Simulation summary

According to r2SCAN meta-GGA, MgCu2SiSe4 (space group Pmn2_1, orthorhombic) has a Fröhlich-model mass m* of valence-band holes of 0.92 m0 and a Fröhlich effective mass for electrons of 0.17 m0. According to r2SCAN meta-GGA, RbBC4N4 (space group I41/a) (remark: The slope is steeper than 3 meV/K, far beyond any that we have tested, so it's doubtful) has a Fröhlich-model mass m* of valence-band holes of 7.3 m0 and a Fröhlich effective mass for electrons of 9.9 m0. According to r2SCAN meta-GGA, Ca2SiS4 (space group Pnma, orthorhombic) has a Fröhlich-model mass m* of valence-band holes of 2.3 m0 and a Fröhlich effective mass for electrons of 1.4 m0. At the r2SCAN meta-GGA level, 2H-WTe2 (space group P6_3/mmc, hexagonal) shows a Fröhlich-model mass m* of valence-band holes of 0.50 m0 and a Fröhlich effective mass for electrons of 0.45 m0.